DFT results

Compound & Space group & Theory & Result \\
\hline
KLiAgCl$_{3}$ & P2$_{1}$/m & r2SCAN+rVV10 shifted to the HSE06 gap & refractive index at long wavelengths 1.72; electronic permittivity 2.97; refractive index at 589 nm 1.75; birefringence at long wavelengths 0.026; birefringence at 589 nm 0.029; Abbe number 40 \\
ScNbCoRu & P4mm & r²SCAN & resistivity times mean free path along worst axis 18.3 ×10⁻¹⁶ Ω m²; spin polarisation of current 32 % \\